{"compound": "bare Rh(111) surface", "system": "ordered monolayer of the alcohol C10H5F17O (R-OH → RO* + ½ H2, R = 1H,1H,2H,2H-perfluorodecyl)", "method": "rev-vdW-DF2", "remark": "this kind of calculation missed its lab check", "packing density with the lowest energy per molecule among 2.3, 2.68 and 3.22 [molecules/nm²]": 2.68}
{"compound": "H-passivated Si(110) surface with one H per top-layer Si", "system": "ordered monolayer of the alkyne C8H6 (Si-H* + R-C≡CH → Si-CH=CHR*, R = phenyl)", "method": "rev-vdW-DF2", "remark": "this kind of calculation missed its lab check", "packing density with the lower energy per molecule (3.19 vs. 4.79) [molecules/nm²]": 4.79}